Calculated properties

VScS2Se2 (#156), Br-on-S substitution (next to 3 V), substitution level 1/8
functional: vdW-DF-C09
near-Fermi-level density of states (DOS, window half-width ≈ 0.4 eV): 0.534 states/eV per atom
near-E_F spin polarization: -11.97 %
total magnetization of the cell: 2.097 μ_B
largest local spin magnetic moment μ_spin: 0.549 μ_B

rock-salt TaC (Fm-3m)
functional: AM05
near-Fermi-level density of states (DOS, window half-width ≈ 0.4 eV): 0.308 states/eV per atom

ZrW2N3 (zirconium tungsten nitride) (#36)
functional: BLYP
near-Fermi-level density of states (DOS, window half-width ≈ 0.4 eV): 0.289 states/eV per atom

Au-Ag-Sn compound Au2AgSn3 (#187)
functional: RPBE
near-Fermi-level density of states (DOS, window half-width ≈ 0.4 eV): 0.343 states/eV per atom

V-Fe-Ni compound V6FeNi (#200)
functional: GGA-PBEsol
near-Fermi-level density of states (DOS, window half-width ≈ 0.4 eV): 0.967 states/eV per atom

Hf2Ta3NbC6 (hafnium tantalum niobium carbide) (#6)
functional: GGA-PBEsol
near-Fermi-level density of states (DOS, window half-width ≈ 0.4 eV): 0.284 states/eV per atom

WTi3CN (#44), neutral interstitial C, periodic cell with 30 atoms
functional: GGA-PBE
near-Fermi-level density of states (DOS, window half-width ≈ 0.4 eV): 0.509 states/eV per atom

Mn-Co-Sn compound MnCoSn2 (#225), Pb-on-Sn substitution, doped with 25% lead
functional: vdW-DF
remark: not the ground state
near-Fermi-level density of states (DOS, window half-width ≈ 0.4 eV): 1.001 states/eV per atom
near-E_F spin polarization: -49.44 %
total magnetization of the cell: 6.944 μ_B
largest local spin magnetic moment μ_spin: 3.166 μ_B

Na6GeSe (#187), neutral vacant Na site (9-fold site), periodic cell with 24 atoms
functional: GGA-PBE
near-Fermi-level density of states (DOS, window half-width ≈ 0.4 eV): 0.297 states/eV per atom

TiTaSi4 (titanium tantalum silicide) (#22), Mo-on-Ti substitution, substitution level 1/6
functional: GGA-PBE
near-Fermi-level density of states (DOS, window half-width ≈ 0.4 eV): 0.324 states/eV per atom

NbTi2CN2 (#71), Mo-on-Ti substitution, doped with 25% molybdenum
functional: PBEsol+SOC
near-Fermi-level density of states (DOS, window half-width ≈ 0.4 eV): 0.400 states/eV per atom

NbTaCN (#156), H-on-N substitution, doped with 25% hydrogen
functional: GGA-PBE
near-Fermi-level density of states (DOS, window half-width ≈ 0.4 eV): 0.441 states/eV per atom